r2SCAN predicts that Mg3Pt2Ge3 (space group Cmcm) has a width of the hyperbolic region of 0.00 eV and an average interband ε₂ between 800 and 2500 nm of 34.